Computed values

With r2SCAN meta-GGA, we obtain for Co21In2B6 [Fm-3m] a ΔHf of -0.06 eV atom⁻¹.
With r2SCAN meta-GGA, we obtain for half-Heusler CoHfSb (no spin) a mass density of 10.89 g/cm³ and a cohesive energy (E_coh) of 5.24 eV atom⁻¹.
Calculations on hexagonal ScRh₃Ge₂ (scandium rhodium germanide) [P6₃/mmc, no. 194] with r2SCAN meta-GGA yield a {0001} Wulff area fraction of 7 %.
Calculations on monoclinic Hf₂ZrN₄ (hafnium zirconium nitride) [C2/m, no. 12] with r2SCAN meta-GGA yield a mass density of 8.99 g/cm³, a decomposition energy (negative if stable) of 12 meV/atom and a cohesive energy (E_coh) of 7.21 eV atom⁻¹.
With DD-RSH-CAM with spin-orbit coupling, we obtain for monoclinic InF₃ (indium fluoride) [C2/m, no. 12] a calculated DD-RSH-CAM minimum direct gap minus fundamental gap of 0.16 eV.
With r2SCAN meta-GGA, we obtain for orthorhombic Si₂Se [Cmcm, no. 63] a ΔHf of -0.20 eV atom⁻¹.
Calculations on Sn on Ta's site in Ba3TaAs3O [Pnma] with r2SCAN+rVV10, against HSE06's band edges yield an acceptor level above the VBM of 0.17 eV and an energy separation between the deepest defect level and the nearest band edge of 0.17 eV.
Experiment gives Fe0.5Ni0.5Sb2 (alloy, loellingite, Pnnm) a density of 8.12 g/cm³. With r2SCAN meta-GGA, we obtain for monoclinic FeNiSb₄ (iron nickel antimonide) [P2/m, no. 10] a mass density of 8.00 g/cm³, a decomposition energy (negative if stable) of 41 meV/atom, a cohesive energy (E_coh) of 3.31 eV atom⁻¹ and a N(EF) of 0.24 per eV per atom.
With derived from HSE06, and from the study of a defect (r2SCAN+rVV10, against HSE06's band edges), we obtain for substitutional Ir on the Pt site in triclinic Pt(CH₅N)₂(C₅H₆ON₃)₂·4H₂O [P1̄, no. 2] a distance from the dopant's acceptor transition level to the nearer of the VBM and CBM of 1.27 eV.
Calculations on substitutional Au on the Zn site in monoclinic ZnH₂C₄O₄ [C2/c, no. 15] with r2SCAN, against HSE06's band edges yield a donor ionisation energy (EC − ED) of 3.48 eV, an acceptor level above the VBM of 2.63 eV, an energy separation between the deepest defect level and the nearest band edge of 2.06 eV, a defect emission peak energy of 1.64 eV and a classical energy barrier to non-radiative capture at the defect of 0.67 eV.
Calculations on half-Heusler SnAuSc [F4̄3m, no. 216] with HSE06 with spin-orbit coupling where it matters, averaged at 300 K, over all directions yield a HSE06 mean hole effective mass mh* of 0.47 m_0.
With RPBE, we obtain for orthorhombic Mg₂Ag₅Al intermetallic [Pbam, no. 55] an Ead of H using RPBE of 0.15 eV.
Calculations on the (100) surface of BaC2O2N4·3H2O [P21/c] with r2SCAN+rVV10 (remark: about 0.7 eV more on a face of like energy) yield an EA (semi-local DFT) of 1.51 eV and a semilocal ionisation potential IP = E_vac − EV of 6.30 eV.
Calculations on triclinic GaSiO₃ [P1, no. 1] with r2SCAN meta-GGA yield a mass density of 3.25 g/cm³, a decomposition energy (negative if stable) of 113 meV/atom and a cohesive energy (E_coh) of 5.61 eV atom⁻¹.
Calculations on hexagonal LaPtInH₂ (lanthanum platinum indium hydride) [P6₃/mmc, no. 194] with r2SCAN meta-GGA yield a mass density of 9.35 g/cm³, a decomposition energy (negative if stable) of 0 meV/atom, a cohesive energy (E_coh) of 4.10 eV atom⁻¹ and a N(EF) of 0.51 per eV per atom.
With r2SCAN meta-GGA, we obtain for monoclinic Co₈NbRh₁₅S₃₂ (cobalt niobium rhodium sulfide) [Cm, no. 8] a mass density of 5.50 g/cm³, a decomposition energy (negative if stable) of 8 meV/atom and a cohesive energy (E_coh) of 4.57 eV atom⁻¹.
Calculations on rhombohedral La₇CuBr₁₂ (lanthanum copper bromide) [R3̄, no. 148] with r2SCAN+rVV10 yield a V/N of 34.2 Å³ per atom.
Calculations on baddeleyite-type HfO₂ with DFT-LDA yield an average surface energy γ_avg of the Wulff particle of 1.52 J m-2, a percentage area of the main crystallographic form in the equilibrium habit of 49 %, a flatness of the Wulff construction of 1.12, an elongation of the Wulff polyhedron of 1.06, an equilibrium morphology sphericity of 0.89 and a 5 nm particle formation energy of -3.726 eV atom⁻¹.
With r2SCAN meta-GGA, we obtain for the (021) facet of orthorhombic Sc₅Rh₂Ga₄ intermetallic [Pbam, no. 55] a vacuum work function of 3.52 eV.
Calculations on orthorhombic BaTb₂O₄ (barium terbium oxide) [Pnma, no. 62] with r2SCAN meta-GGA yield a bulk modulus of 124 GPa.
Calculations on the (100) surface of Mo3Mn3B4 [Amm2] (slab: large) with r2SCAN meta-GGA yield a r²SCAN adsorption energy of N of -2.51 eV.
With HSE06 hybrid DFT, we obtain for hexagonal Y₂Ge₃O₉ [P6₃/mcm, no. 193] a calculated band gap Eg of 5.38 eV.
Calculations on the (001) facet of orthorhombic Zr₂Co₃Ge₄ (zirconium cobalt germanide) [Cmce, no. 64] (no spin) with r2SCAN meta-GGA yield an E_surf of 1.74 J m-2.
With r2SCAN meta-GGA, we obtain for the (010) facet of orthorhombic Sc₇Ni₂Te₂ (scandium nickel telluride) [Imm2, no. 44] an E_surf of 0.89 J m-2.
Calculations on monoclinic MgXe₇I₈F₅₆ [C2/m, no. 12] with HSE06 hybrid DFT yield a calculated band gap Eg of 4.83 eV.
Calculations on the (112̄0) facet of rhombohedral Bi₆NpO₁₂ (bismuth neptunium oxide) [R3̄, no. 148] with r2SCAN meta-GGA yield a VBM depth below vacuum of 5.00 eV.
Calculations on hexagonal LuYO₃ (lutetium yttrium oxide) [P6₃cm, no. 185] with r2SCAN meta-GGA yield a V/N of 14.4 Å³ per atom.
Calculations on cubic Zn₃BeTe₄ (zinc beryllium telluride) [P4̄3m, no. 215] with r2SCAN meta-GGA yield a mass density of 5.50 g/cm³, a decomposition energy (negative if stable) of 12 meV/atom and a cohesive energy (E_coh) of 2.69 eV atom⁻¹.
Calculations on NbFe3Ni12 [P4/mmm] with r2SCAN meta-GGA yield a V/N of 11.2 Å³ per atom.
With r2SCAN+rVV10, we obtain for monoclinic PtAu₂Sn₄ intermetallic [C2/m, no. 12] a bulk modulus of 93 GPa.
Calculations on the (110) surface of Fe2Al3Si [P4mm] with r2SCAN meta-GGA yield an E_surf of 1.58 J m-2.
With DFT (PBEsol), we obtain for hexagonal ThAl₃ intermetallic [P6₃/mmc, no. 194] a total magnetic moment per atom of 0.00 μB/atom.